DFT results

gaseous MoCl4(NCMe)⁻, quartet, anion of: (acetonitrile)tetrachloromolybdenum
functional: ωB97M-V//ωB97X-D3(BJ)
ΔE_elec (doublet − quartet): 0.41 eV